We ran r2SCAN on Al1 In1 Sc2 (I4/mmm, #139) and found that its number of electrons in occupied 3p states per Al atom is 2.4 and its occupied Al 3p band center relative to the Fermi level is -2.49 eV.

When Ni3 P4 Pd1 Y2 (P-4m2, #115) is calculated with r2SCAN (remark: metallic, and in good metals electrons carry most of the heat), the bulk-to-shear modulus ratio is 2.40, the longitudinal sound velocity is 5.98 km/s, the shear sound velocity is 3.09 km/s, the mean sound speed is 3.46 km/s, the θD is 420 K and the minimum lattice thermal conductivity κ_min is 1.1 W/mK.